Calculated properties

Task: estimate the r2SCAN result for Ni₂Pt (C2/m).
Answer: D_calc 13.88 g/cm^3, atomization energy per atom 5.02 eV per atom and DOS(E_F) 1.029 per eV per atom

Q: What does r2SCAN give for HgBeF₄ (Cmcm)?
A: The D_calc is 6.02 g/cm^3, the energy relative to the most stable decomposition products is 36 meV/atom and the atomization energy per atom is 3.82 eV per atom.

Q: What does r2SCAN+rVV10 give for Y2NiSb2 (I-42d)?
A: The D_calc is 6.50 g/cm^3, the energy relative to the most stable decomposition products is 14 meV/atom, the atomization energy per atom is 4.97 eV per atom and the DOS(E_F) is 0.16 per eV per atom.

Q: What does r2SCAN+rVV10 give for BaScON (Pmmn)?
A: The D_calc is 5.35 g/cm^3 and the atomization energy per atom is 5.99 eV per atom.

Task: estimate the r2SCAN result for Y₂Zr₄C₃N₃ (P3̄m1).
Answer: D_calc 6.42 g/cm^3, energy relative to the most stable decomposition products 3 meV/atom, atomization energy per atom 7.19 eV per atom and DOS(E_F) 0.13 per eV per atom

Task: estimate the r2SCAN result for YZr₂N₅ (P4/mmm).
Answer: D_calc 5.15 g/cm^3, energy relative to the most stable decomposition products 271 meV/atom, atomization energy per atom 6.24 eV per atom and DOS(E_F) 0.35 per eV per atom

Task: estimate the r2SCAN result for Y₅AgAlBi (Fmmm).
Answer: D_calc 5.92 g/cm^3, energy relative to the most stable decomposition products 14 meV/atom, atomization energy per atom 4.17 eV per atom and DOS(E_F) 0.73 per eV per atom

Task: estimate the r2SCAN+rVV10 result for KBa₂PCl₂ (P3̄m1).
Answer: D_calc 3.44 g/cm^3, energy relative to the most stable decomposition products 4 meV/atom and atomization energy per atom 4.01 eV per atom

Task: estimate the r2SCAN result for Li3SrAlO4 (P-1).
Answer: D_calc 3.42 g/cm^3, energy relative to the most stable decomposition products 2 meV/atom and atomization energy per atom 5.04 eV per atom

Q: What does r2SCAN give for Ti₂TaOs₂Ag₂ (I4/mmm)?
A: The D_calc is 12.68 g/cm^3, the energy relative to the most stable decomposition products is 192 meV/atom, the atomization energy per atom is 5.89 eV per atom and the DOS(E_F) is 0.73 per eV per atom.

Task: estimate the r2SCAN+rVV10 result for MnSn₂ (manganese distannide) (I4/mcm).
Answer: D_calc 7.84 g/cm^3, atomization energy per atom 3.50 eV per atom and DOS(E_F) 0.357 per eV per atom

Task: estimate the r2SCAN result for Sc₃ZrC₂SbHF (P6₃mc).
Answer: D_calc 5.04 g/cm^3, atomization energy per atom 5.63 eV per atom and DOS(E_F) 0.412 per eV per atom

Task: estimate the r2SCAN result for Co₄₇Si₂₃BH (Pm).
Answer: D_calc 7.64 g/cm^3, energy relative to the most stable decomposition products 38 meV/atom, atomization energy per atom 4.97 eV per atom and DOS(E_F) 0.48 per eV per atom

Q: What does r2SCAN give for Zn₃W₃O₈ (P6₃mc)?
A: The D_calc is 7.95 g/cm^3, the energy relative to the most stable decomposition products is 74 meV/atom and the atomization energy per atom is 5.42 eV per atom.

Q: What does r2SCAN give for Fe₆Ge₂B (P6̄2m)?
A: The D_calc is 7.97 g/cm^3, the energy relative to the most stable decomposition products is 22 meV/atom, the atomization energy per atom is 4.76 eV per atom and the DOS(E_F) is 0.51 per eV per atom.

Task: estimate the r2SCAN+rVV10 result for BaLa₅Ni₄B₄ON₅ (P4/mmm).
Answer: D_calc 7.00 g/cm^3, energy relative to the most stable decomposition products 31 meV/atom, atomization energy per atom 6.02 eV per atom and DOS(E_F) 0.34 per eV per atom